With r²SCAN, we obtain for Cu₂MgSn₃S₈ (space group R3̄m, rhombohedral) (evaluated at temperature T = 300 K) a lattice thermal conductivity within one 100 nm grain (a) of 1.2 W/(m K), a lattice thermal conductivity within one 100 nm grain (b) of 1.2 W/(m K) and a lattice thermal conductivity within one 100 nm grain (c) of 0.98 W/(m K).